First-principles data

Compound, Symmetry, Method, Remark, Elastic Debye temperature [K]
InFe₄Ti, "F-43m, No. 216", r2SCAN, doubtful, 443.1